First-principles data

According to DFT-r2SCAN, OZr3 in R32 has a rms displacement at 298 K (Zr, c) of 0.066 Å, a rms displacement at 298 K (Zr, perpendicular to c) of 0.067 Å, a rms displacement at 298 K (O, c) of 0.070 Å and a rms displacement at 298 K (O, perpendicular to c) of 0.072 Å.
At the DFT-r2SCAN level, CuScS2 in C2/m shows a rms displacement at 298 K (Cu, a) of 0.098 Å, a rms displacement at 298 K (Cu, b) of 0.106 Å, a rms displacement at 298 K (Cu, c) of 0.124 Å, a rms displacement at 298 K (Sc, a) of 0.089 Å, a rms displacement at 298 K (Sc, b) of 0.081 Å and a rms displacement at 298 K (Sc, c) of 0.083 Å.
According to DFT-r2SCAN, Co4Ni in I4/m has a rms displacement at 298 K (Co, c) of 0.068 Å, a rms displacement at 298 K (Co, perpendicular to c) of 0.071 Å, a rms displacement at 298 K (Ni, c) of 0.069 Å and a rms displacement at 298 K (Ni, perpendicular to c) of 0.070 Å.
According to DFT-r2SCAN, AlAs2KO7 in P-1 has a rms displacement at 298 K (As, a) of 0.069 Å, a rms displacement at 298 K (As, b) of 0.069 Å, a rms displacement at 298 K (As, c) of 0.068 Å, a rms displacement at 298 K (O, a) of 0.096 Å, a rms displacement at 298 K (O, b) of 0.094 Å and a rms displacement at 298 K (O, c) of 0.094 Å.